When LiTl2SnBr6 in No. 14 is calculated with r2SCAN+rVV10, the field gradient Vzz (Li) is -0.015 ×10²¹ V/m², the field gradient's asymmetry (Li) is 0.34, the quadrupole coupling size (Li) is 0.014 MHz, the highest NQR line (Li) is 0.007 MHz, the field gradient Vzz (Tl) is -3.40 ×10²¹ V/m² and the field gradient's asymmetry (Tl) is 0.95.
When Sr3Ga3SbSi2O14 in No. 150 is calculated with r²SCAN, the field gradient Vzz (Sr) is 2.93 ×10²¹ V/m², the field gradient's asymmetry (Sr) is 0.35, the quadrupole coupling size (Sr) is 21.6 MHz, the highest NQR line (Sr) is 3.57 MHz, the field gradient Vzz (Ga) is -6.58 ×10²¹ V/m² and the field gradient's asymmetry (Ga) is 0.11.
We ran r²SCAN on Ti3MoMn in Cmcm and found that its field gradient Vzz (Mo) is -1.19 ×10²¹ V/m², its field gradient's asymmetry (Mo) is 0.33, its quadrupole coupling size (Mo) is 0.631 MHz, its highest NQR line (Mo) is 0.185 MHz, its field gradient Vzz (Mn) is -0.89 ×10²¹ V/m² and its field gradient's asymmetry (Mn) is 0.52.
We ran r2SCAN+rVV10 on Sn3TeSe6 in No. 11 and found that its field gradient Vzz (Te) is -22.1 ×10²¹ V/m² and its field gradient's asymmetry (Te) is 0.03.
We ran r²SCAN on Mg3Ni20P6 in Fm-3m and found that its field gradient Vzz (P) is 1.42 ×10²¹ V/m² and its field gradient's asymmetry (P) is 0.00.
We ran r²SCAN on Na4YbGe2Se6 in No. 5 and found that its field gradient Vzz (Ge) is -6.46 ×10²¹ V/m², its field gradient's asymmetry (Ge) is 0.09, its quadrupole coupling size (Ge) is 30.6 MHz and its highest NQR line (Ge) is 5.10 MHz.
We ran r²SCAN on ZrRh4Pt7 in No. 2 and found that its field gradient Vzz (Zr) is 2.23 ×10²¹ V/m², its field gradient's asymmetry (Zr) is 0.97, its quadrupole coupling size (Zr) is 9.48 MHz and its highest NQR line (Zr) is 2.52 MHz.
When CaNi3ZnAl in No. 10 is calculated with r²SCAN, the field gradient Vzz (Ca) is 3.96 ×10²¹ V/m², the field gradient's asymmetry (Ca) is 0.31, the quadrupole coupling size (Ca) is 3.91 MHz, the highest NQR line (Ca) is 0.830 MHz, the field gradient Vzz (Zn) is 6.59 ×10²¹ V/m² and the field gradient's asymmetry (Zn) is 0.43.
When Sc3SeI4Cl3 in P3m1 is calculated with r2SCAN+rVV10, the field gradient Vzz (Sc) is 0.47 ×10²¹ V/m², the field gradient's asymmetry (Sc) is 0.52, the quadrupole coupling size (Sc) is 2.52 MHz, the highest NQR line (Sc) is 0.525 MHz, the field gradient Vzz (Se) is -0.88 ×10²¹ V/m² and the field gradient's asymmetry (Se) is 0.00.
We ran r2SCAN+rVV10 on Cs2AuPS4 in Pbcm and found that its field gradient Vzz (P) is -2.15 ×10²¹ V/m² and its field gradient's asymmetry (P) is 0.66.
When Zr3Pd2PtGa3 in No. 174 is calculated with r²SCAN, the field gradient Vzz (Ga) is -3.50 ×10²¹ V/m², the field gradient's asymmetry (Ga) is 0.80, the quadrupole coupling size (Ga) is 14.5 MHz and the highest NQR line (Ga) is 7.97 MHz.
When Sr2UNpO6 in No. 14 is calculated with r2SCAN+U, the field gradient Vzz (Sr) is -5.93 ×10²¹ V/m², the field gradient's asymmetry (Sr) is 0.45, the quadrupole coupling size (Sr) is 43.8 MHz and the highest NQR line (Sr) is 7.17 MHz.
We ran r²SCAN on Ca5Au4Ga in No. 123 and found that its field gradient Vzz (Ga) is -4.34 ×10²¹ V/m², its field gradient's asymmetry (Ga) is 0.00, its quadrupole coupling size (Ga) is 18.0 MHz and its highest NQR line (Ga) is 8.98 MHz.
When Sc2Zr4Ga3C3 in No. 15 is calculated with r²SCAN, the field gradient Vzz (Sc) is 2.66 ×10²¹ V/m², the field gradient's asymmetry (Sc) is 0.01, the quadrupole coupling size (Sc) is 14.2 MHz and the highest NQR line (Sc) is 3.03 MHz.
When TlGdS2 in No. 166 is calculated with r2SCAN+rVV10, the field gradient Vzz (S) is 1.16 ×10²¹ V/m², the field gradient's asymmetry (S) is 0.01, the quadrupole coupling size (S) is 1.94 MHz and the highest NQR line (S) is 0.970 MHz.
When BaAu2O2 in No. 141 is calculated with r²SCAN, the field gradient Vzz (Ba) is -13.2 ×10²¹ V/m², the field gradient's asymmetry (Ba) is 0.00, the quadrupole coupling size (Ba) is 75.6 MHz, the highest NQR line (Ba) is 37.8 MHz, the field gradient Vzz (O) is -8.51 ×10²¹ V/m² and the field gradient's asymmetry (O) is 0.25.
We ran r²SCAN on Ca2Au2Zn in Immm and found that its field gradient Vzz (Ca) is -1.11 ×10²¹ V/m², its field gradient's asymmetry (Ca) is 0.47, its quadrupole coupling size (Ca) is 1.09 MHz, its highest NQR line (Ca) is 0.228 MHz, its field gradient Vzz (Zn) is 6.67 ×10²¹ V/m² and its field gradient's asymmetry (Zn) is 0.09.
When Nb12AlSn3 in Pmmm is calculated with r²SCAN, the field gradient Vzz (Al) is -0.43 ×10²¹ V/m², the field gradient's asymmetry (Al) is 0.03, the quadrupole coupling size (Al) is 1.53 MHz and the highest NQR line (Al) is 0.460 MHz.
When EuAlTeO6 in P312 is calculated with r²SCAN, the field gradient Vzz (Al) is 0.42 ×10²¹ V/m², the field gradient's asymmetry (Al) is 0.02, the quadrupole coupling size (Al) is 1.48 MHz, the highest NQR line (Al) is 0.443 MHz, the field gradient Vzz (Te) is 2.43 ×10²¹ V/m² and the field gradient's asymmetry (Te) is 0.15.
We ran r²SCAN on 2H delafossite silver indium oxide and found that its field gradient Vzz (Ag) is -19.5 ×10²¹ V/m², its field gradient's asymmetry (Ag) is 0.00, its field gradient Vzz (In) is 7.25 ×10²¹ V/m², its field gradient's asymmetry (In) is 0.00, its quadrupole coupling size (In) is 135 MHz and its highest NQR line (In) is 22.5 MHz.
We ran r²SCAN on ScZrPTe in No. 160 and found that its field gradient Vzz (Sc) is 0.45 ×10²¹ V/m², its field gradient's asymmetry (Sc) is 0.00, its quadrupole coupling size (Sc) is 2.41 MHz, its highest NQR line (Sc) is 0.517 MHz, its field gradient Vzz (Zr) is 0.58 ×10²¹ V/m² and its field gradient's asymmetry (Zr) is 0.00.
When Li8PoO6 in No. 148 is calculated with r²SCAN, the field gradient Vzz (Po) is -0.86 ×10²¹ V/m², the field gradient's asymmetry (Po) is 0.00, the field gradient Vzz (O) is 3.31 ×10²¹ V/m², the field gradient's asymmetry (O) is 0.23, the quadrupole coupling size (O) is 2.05 MHz and the highest NQR line (O) is 0.609 MHz.
We ran r²SCAN on LiCa2NpN4 in No. 139 and found that its field gradient Vzz (Li) is 0.36 ×10²¹ V/m², its field gradient's asymmetry (Li) is 0.00, its quadrupole coupling size (Li) is 0.352 MHz, its highest NQR line (Li) is 0.176 MHz, its field gradient Vzz (Ca) is 0.025 ×10²¹ V/m² and its field gradient's asymmetry (Ca) is 0.00.
We ran r²SCAN on Y2HfAg in P4/mmm and found that its field gradient Vzz (Y) is -3.61 ×10²¹ V/m², its field gradient's asymmetry (Y) is 0.00, its field gradient Vzz (Hf) is 11.8 ×10²¹ V/m², its field gradient's asymmetry (Hf) is 0.00, its quadrupole coupling size (Hf) is 959 MHz and its highest NQR line (Hf) is 205 MHz.
We ran r²SCAN on K2PaIr3O12 in No. 5 and found that its field gradient Vzz (K) is -0.66 ×10²¹ V/m², its field gradient's asymmetry (K) is 0.50, its quadrupole coupling size (K) is 0.961 MHz and its highest NQR line (K) is 0.500 MHz.
When MnRhTeO6 in No. 163 is calculated with r2SCAN+U, the field gradient Vzz (Te) is 5.15 ×10²¹ V/m², the field gradient's asymmetry (Te) is 0.01, the field gradient Vzz (O) is -12.1 ×10²¹ V/m², the field gradient's asymmetry (O) is 0.43, the quadrupole coupling size (O) is 7.46 MHz and the highest NQR line (O) is 2.17 MHz.
When Na3Ba2SrAs2P in No. 38 is calculated with r2SCAN+rVV10, the field gradient Vzz (P) is -0.48 ×10²¹ V/m² and the field gradient's asymmetry (P) is 0.37.
When LuZn12 in I4/mmm is calculated with r²SCAN, the field gradient Vzz (Lu) is 1.30 ×10²¹ V/m², the field gradient's asymmetry (Lu) is 0.00, the quadrupole coupling size (Lu) is 110 MHz and the highest NQR line (Lu) is 23.5 MHz.
When Fe2Ni6Ga in C2/m is calculated with r²SCAN, the field gradient Vzz (Fe) is -0.86 ×10²¹ V/m², the field gradient's asymmetry (Fe) is 0.35, the field gradient Vzz (Ga) is 0.89 ×10²¹ V/m², the field gradient's asymmetry (Ga) is 0.59, the quadrupole coupling size (Ga) is 3.68 MHz and the highest NQR line (Ga) is 1.94 MHz.
We ran r²SCAN on RhCuZn2 in No. 123 and found that its field gradient Vzz (Zn) is 4.96 ×10²¹ V/m², its field gradient's asymmetry (Zn) is 0.08, its quadrupole coupling size (Zn) is 14.6 MHz and its highest NQR line (Zn) is 4.38 MHz.
We ran r²SCAN on Sr4Pt2Ag in No. 166 and found that its field gradient Vzz (Ag) is -0.45 ×10²¹ V/m² and its field gradient's asymmetry (Ag) is 0.00.
We ran r²SCAN on VMoAs2 in Pmc21 and found that its field gradient Vzz (V) is -1.71 ×10²¹ V/m², its field gradient's asymmetry (V) is 0.69, its quadrupole coupling size (V) is 2.15 MHz, its highest NQR line (V) is 0.438 MHz, its field gradient Vzz (Mo) is 5.95 ×10²¹ V/m² and its field gradient's asymmetry (Mo) is 0.29.